DFT results

| Compound | Functional | Temperature position of the DLTS peak [K] |
|---|---|---|
| As-doped Al2Ga34N36 | HSE06 level and multiphonon plus radiative capture, with detailed balance | 308 |
| Zn-doped Al24Ga12N36 | HSE06 level and multiphonon plus radiative capture, with detailed balance | 330 |
| Li–O in Al27Ga9N36 | HSE06 level and multiphonon plus radiative capture, with detailed balance | 547 |